DFT results

Compound & Space group & Functional & Remark & Result \\
\hline
tetragonal CrB & I41/amd & GGA-PBEsol & - & density of states within about 0.2 eV of the Fermi level 0.527 states/eV per atom \\
cubic NbMo4Co & F-43m & rev-vdW-DF2 & not the ground state & density of states within about 0.2 eV of the Fermi level 1.628 states/eV per atom; spin polarisation near the Fermi level -20.07 %; largest spin moment on one atom 1.380 μB \\